DFT results

gaseous W(PF3)6
functional: PBE0-D3(BJ)
permanent dipole moment: 0.01 D
energy of the highest occupied molecular orbital: -7.88 eV
calculated E_gap (HOMO-LUMO): 6.36 eV
ZPVE: 171.1 kJ mol⁻¹
entropy at 298 K and standard pressure: 794 J/(mol K)
harmonic wavenumber of the strongest infrared band: 918 1/cm

gas-phase dissociative ionization e⁻ + GeH2(NMe3) → GeH2 + NMe3⁺ + 2 e⁻
functional: PBE0-D3(BJ)//ωB97X-D3(BJ)
remark: not checked against measurements
E_th (thermochemical, 0 K): 8.77 eV

SiH3OC(CH3)(CHC(CH3)(O)) adsorbed on Sc/Si-terminated ScSi(010) (axes c < a < b)
functional: r²SCAN+rVV10//rev-vdW-DF2
remark: the same calculation in rev-vdW-DF2 missed its lab check; the program warned about an electronic state; a lower, chelated state may have been missed
energy of adsorption (negative = exothermic): -3.62 eV
E_form using CH4, H2O, SiH4 and H2 gases as references: 2.21 eV

Si2Ti [Cmcm, orthorhombic], random distribution of silicon vacancies, 5% of Si sites, equivalent to 3.0 per 100 total lattice sites, no thermal vibrations, isotropic average
functional: LDA + Kubo-Greenwood on PBEsol geometries
remark: not checked against measurements
residual resistivity ρ_0: 126 μΩ cm
ρ_res/c (c = defect concentration): 42 μΩ cm per % of sites

one Ne atom on free-standing monolayer h-BN with a four-atom hole (one N and its three neighbours) whose 6 rim atoms each carry one H
functional: transition-state theory on HSE06-D3(BJ) on r²SCAN+rVV10 geometries
remark: not checked against measurements; rough, by a factor of ten or more; no tunnelling
log10 of the number of permeation-barrier crossings per pore per second from feed gas at 1 bar and 25 °C: -3.6
log10 of the number of permeation-barrier crossings per pore per second from feed gas at 1 bar and 400 °C: 2.0

isolated system of one neutral cobalt atom and one neutral iodine atom, vs. E_cm, classical scattering on the repulsive part of V(r), lowest state found
functional: scalar-relativistic ωB97M-V
remark: not checked against measurements
momentum-transfer cross section at 100 eV: 4.40 Å²
momentum-transfer cross section at 300 eV: 2.79 Å²
momentum-transfer cross section at 1000 eV: 1.52 Å²
momentum-transfer cross section at 3000 eV: 0.805 Å²

amorphous InGaZnO4 (a-InGaZnO4), metal with a share of the trapped electrons at an O vacancy holding one H (charge -1; with two electrons trapped on metals)
functional: LAK on r²SCAN geometries
remark: such values missed their lab check; a learned potential made the glass; some sites may ionize in a larger cell; some sites include a lasting rearrangement of the glass; most sites are probably less stable than at charge +1
size of the quadrupole coupling C_Q of ⁶⁷Zn (mean over the 3 sites where it's bonded to 4 O): 12.2 MHz

wurtzite AlN, tantalum interstitial (Ta_i), direction-averaged, q = +5, n_def = 1e20 cm⁻³, carrier-phonon scattering not included
functional: PBEsol (partly with r²SCAN force constants) + T-matrix and Boltzmann transport
remark: the same calculation in r2SCAN missed its lab check on dopants that give free carriers; the defect's scattering is probably a little low
decrease in the lattice contribution to the thermal conductivity at 300 K: 79 %
extra thermal resistivity at T = 300 K: 12 m K/kW

CHNC(CH3)NC adsorbed on Rh(111)
functional: r²SCAN+rVV10//rev-vdW-DF2
remark: the same calculation in rev-vdW-DF2 missed its lab check; the slab's lower magnetic state isn't used
ΔE_f (vs. CH4(g), NH3(g), H2(g)): 5.02 eV

isolated system of one neutral beryllium atom and one neutral bromine atom, lowest state found, V(r)/(Z_1Z_2e²/4πε_0r)
functional: scalar-relativistic r²SCAN
remark: not checked against measurements
screening function φ(0.8 Å): 0.0305
screening function φ(0.9 Å): 0.0226
screening function φ(1 Å): 0.0163
screening function φ(1.1 Å): 0.0111
screening function φ(1.2 Å): 0.00693
screening function φ(1.3 Å): 0.00372

gas-phase reaction vtms → Si(CH2)(CH3)(CHCH2) + CH4, vtms: vinyltrimethylsilane, SiC5H12
functional: transition-state theory on PBE0-D3(BJ) with Lindemann falloff
remark: the same calculation in ωB97M-V missed its lab check on main-group rates
log10 of the rate coefficient in s⁻¹ at 300 °C with N2 as bath gas at 100 Pa: -19.0

a-InGaZnO (In:Ga:Zn = 2:1:1), O atom (bonded to 2 In, 1 Ga and 1 Zn; 3.17 Å from the defect) at an O vacancy (charge 0; the missing O was bonded to 3 In and 1 Ga; nearest metals In at 1.5 Å, In at 1.9 Å, Ga at 2.4 Å, In at 2.8 Å and Zn at 3.2 Å)
functional: DFT-r2SCAN
remark: such values missed their lab check; a learned potential made the glass; includes a lasting rearrangement of the glass
¹⁷O quadrupole coupling constant (C_Q): 3.65 MHz
electric-field-gradient (EFG) asymmetry η: 0.77

dissociative electron attachment to gas-phase CrF2 yielding F⁻ and CrF
functional: r²SCAN-D4//ωB97X-D3(BJ)
remark: not checked against measurements
E_th (thermochemical, 0 K): 1.82 eV

indium-doped ZrO2 in the polar Pca2_1 phase, In on 6.25% of cation sites with compensating V_O on 1.56% of O sites, coherently strained (001) film, +2% biaxial, disorder represented by one Zr30In2O63 quasirandom cell, single ferroelectric domain, 1-axis long, 3-axis parallel to the fluorite-referenced polarization
functional: DFT-PBEsol
remark: not checked against measurements
effective piezoelectric coefficient d33,f of a clamped film along the film normal: -5.71 pm/V

amorphous In-Zn-O with In:Zn = 2:1, O atom (bonded to 3 In and 1 Zn; 2.90 Å from the defect) at interstitial H (charge -1; as H on metal; nearest metals In at 1.9 Å, In at 1.9 Å, In at 3.0 Å, In at 3.1 Å and In at 3.4 Å)
functional: DFT-r2SCAN
remark: not checked against measurements; a learned potential made the glass; the structure isn't a minimum in HSE06; usually not the lowest form at this charge; without the cell's charged background, about 0.2 eV higher per unit of positive charge; with the core hole its sign may differ
initial-state O 1s core-level binding energy shift relative to the O average in the defect-free film: -0.33 eV
change in the atom's initial-state O 1s binding energy on introducing the defect: -0.18 eV

4H-CSi, vacancy-chlorine pair (V_Si–Cl_C), 4H polytype, charge 0, spin 1/2, on the hexagonal site of C and the quasi-cubic site of Si, about C1 symmetry, nucleus: C with 4 Si at 1.88 to 1.90 Å, 2.91 Å from the atom with the most spin
functional: DD-PBE0 on HSE06 geometries
carbon-13 contact hyperfine coupling: 13.6 MHz
dipolar part of the ¹³C hyperfine interaction, (A∥ − A_iso)/2: 6.28 MHz
N↑ − N↓ in the atom's Voronoi cell: 0.053 electrons